DFT results

formula, system, theory, remark, energy of the adsorbed products relative to the separated reactants [eV]
clean TiN(100) surface, "reaction Mo(NtBu)2(NMe2)2 → Mo(NtBu)2(NMe2)* + NMe2* (Mo(NtBu)2(NMe2)2 = bis(tert-butylimido)bis(dimethylamido)molybdenum) at a full inhibitor layer of ethanol (bound by EtOH → C2H5O* + ½ H2; 6.7 per nm²), less one molecule per cell,, 1.78 nm² supercell", rev-vdW-DF2//r²SCAN+rVV10, "not checked against measurements; a product has no bond to the surface, and might desorb", 0.84